Simulation summary

Formula; Space group; Case; Method; Remark; Result; experiment
zinc-blende GaP (1 1 0); #216; thickness t = 3.8 Å; RPBE; -; ionization energy 5.41 eV; ionisation energy = 5.98 eV (single crystal, (110) face, 1x1 surface)
YNbO4 (yttrium niobium oxide); #13; (0 0 1)-oriented surface, thickness t = 5.3 Å; DFT-LDA; doubtful: it includes the strain energy of another functional's geometry; surface energy per unit area 1.28 J/m^2; -
ordered CdSe0.625Te0.375; #8; neutral Se vacancy (VSe) (site 3 of 5), 32 atoms/cell; HSE06 hybrid DFT; -; "calculated max. energy gap near EF 1.279 eV; calculated energy gap between occupied and unoccupied states 1.279 eV"; -
Sn3Ge3SeS2Te3 (0 1 0); #8; thickness t = 18.6 Å; r2SCAN meta-GGA; -; ionization energy 4.82 eV; -
Bi5SbTe9; -; two-dimensional crystal; HSE06 hybrid DFT; -; ionization energy 5.61 eV; -
TiMoN2 (titanium molybdenum nitride); #164; (10-10)-oriented surface, thickness t = 4.9 Å; DFT (PBE); -; electron work function 4.22 eV; -
ordered In0.5Ga0.25Al0.25Sb0.75As0.25; #38; -; MACE-MPA-0 (machine-learned potential); -; "GH 21.25 GPa; E_Hill 55.37 GPa; highest phonon frequency at q = 0 for the cell used in the calculation 294.1 cm^-1; formation energy referenced to the Pmm2 phases of In2GaAlSb4 and In2GaAlAs4 11.77 meV per atom"; -
LaY5Nb2O14 (lanthanum yttrium niobium oxide); #12; -; DFT (PBE); doubtful: it includes the strain energy of another functional's geometry; enthalpy of formation -3.35 eV atom⁻¹; -
Ta3VO10; Pm; N substituting for O (site 2 of 10), 10% N; r2SCAN meta-GGA; -; net spin magnetic moment per cell 1 Bohr magnetons; -
Sn2PbSeTe2; P3m1; neutral Pb-on-Sn antisite (next to 6 Te), 24-atom cell, from the pure elements; PET-OMAD-S (machine-learned potential); -; ΔEf -0.13 eV; -
Hg3Zn3Te5Se; #157; -; Stillinger-Weber (force field); -; average volume per atom 29.8 Å^3/atom; -
ordered InP0.5As0.5 (1 1 0); #122; thickness t = 8.4 Å; DFT (PBE); -; ionization energy 5.05 eV; -